Calculated properties

With HSE, we obtain for N_O defect near the interface between amorphous Al2O3 and the amorphous InGaZn4O7 beneath it (0.0 Å into the amorphous Al2O3 from interface 1, at a site bonded to 2 Al + 2 Zn) (remark: one site in one model) a M_tot (spin) for charge state 0 of 1 μB, a d_min of the N atom (bond to Al, q = 0) of 1.920 Å, an IAO charge of the N atom, charge state 0 of -1.06 e and a maximum Hirshfeld spin moment on a single atom (N), charge state 0 of 0.69 μB. Calculations on interstitial H near the Si(111)/SiO2 interface (0.1 Å into the amorphous SiO2 from interface 1, bonded to 2 Si at charge +1, bonded to 1 Si at charge -1) with HSE (remark: one site in one model) yield a M_tot (spin) for charge state -1 of 0.00 μB, a d_min of the H atom (bond to Si, q = -1) of 1.491 Å and an IAO charge of the H atom, charge state -1 of -0.12 e. With HSE, we obtain for Pt adatom on free-standing monolayer GaS (remark: such sites, shapes and spins missed their lab check) a μ_spin, net, at charge +1 of 1 μB, a nearest-neighbour Pt–S distance in charge state +1 of 2.15 Å, a height of platinum above the surface atomic plane of the 2D layer (charge state +1) of 0.28 Å, a Bader net charge on platinum in charge state +1 of -0.17 e, a μ_spin, net, at charge 0 of 0.0 μB and a nearest-neighbour Pt–S distance in charge state 0 of 2.27 Å. Calculations on interstitial H near the interface of SiO2 on relaxed Si0.25Ge0.75(001) (2.8 Å into the amorphous SiO2 from interface 2, bonded to 1 Ge at charge +1, bonded to 1 H at charge -1) with HSE (remark: one site in one model; the defect moves or rebonds away from this site) yield a M_tot (spin) for charge state 0 of 1 μB, a nearest-neighbor distance of the H atom, to H, charge state 0 of 0.745 Å, an IAO charge of the H atom, charge state 0 of 0.00 e and a maximum Hirshfeld spin moment on a single atom (Ge), charge state 0 of 0.58 μB. With HSE, we obtain for a vacancy on an As site with H incorporated, near the interface of Al2O3 on GaAs(001) with Ga termination (1.7 Å into the GaAs from interface 1, the upper cation-terminated (001) face of GaAs against Al2O3) (remark: one site in one model) a M_tot (spin) for charge state -1 of 1 μB, a d_min of the H atom (bond to Ga, q = -1) of 1.551 Å, an IAO charge of the H atom, charge state -1 of -0.13 e and a maximum Hirshfeld spin moment on a single atom (Ga), charge state -1 of 0.19 μB. Calculations on one Si atom on free-standing monolayer 1H-MoS2 with two S vacancies, one in each face and as close as they can be (at the transition state for passing through) with HSE06-D3(BJ) on r2SCAN+rVV10 geometries (remark: bonds of the sheet break open) yield a magnetic moment from the integrated net spin density of 4 μB and a calculated E_gap(Γ) for a sheet supercell of 79 atoms of 0.98 eV. With HSE, we obtain for V_Ga near the Si3N4/Al0.25Ga0.75N interface on the polar faces of Al0.25Ga0.75N (3.2 Å into the Al0.25Ga0.75N from interface 1, the metal face, (0001), of Al0.25Ga0.75N against Si3N4, at a site bonded to 4 N) (remark: one site in one model) a M_tot (spin) for charge state -3 of 0.00 μB and a closest N–N distance across the vacancy at charge -3 of 3.47 Å. With HSE, we obtain for a Ge vacancy near the interface of SiO2 on Si0.5Ge0.5(001) strained to Si (9.0 Å into the Si0.5Ge0.5 from interface 2, at a site bonded to 2 Ge + 2 Si) (remark: one site in one model) a M_tot (spin) for charge state +1 of 1 μB, a shortest Si–Ge separation across the vacancy, charge state +1 of 3.19 Å and a maximum Hirshfeld spin moment on a single atom (Si), charge state +1 of 0.45 μB.